First-principles data

formula, space group, system, method, remark, ¹²⁵Te isotropic hyperfine coupling constant A_iso [MHz], anisotropic ¹²⁵Te hyperfine constant b (A∥ = a + 2b) [MHz]
zinc-blende GaAs, F-43m, "Te on As's site next to a vacancy of Ga, charge -1, spin 1/2, about Cs symmetry, nucleus: Te with 3 Ga at 2.63 to 2.65 Å, part of the defect, 3.71 Å from the atom with the most spin", DD-PBE0 on HSE06 geometries, "sensitive to the k-mesh; rough, as it's sensitive to the k-mesh; the isotropic part lacks core polarization", 11.5, -9.89